According to optB88-vdW, TaNb3 [Fm-3m] (remark: doubtful: it includes the strain energy of another functional's geometry) has a mixing energy relative to Ta and Nb in the Im3̄m structure of -2.339 meV atom⁻¹.

At the DFT-r2SCAN level, TaNb [Pm3̄m] (remark: doubtful: it includes the strain energy of another functional's geometry) shows a mixing energy relative to Ta and Nb in the Im3̄m structure of 0.925 meV atom⁻¹.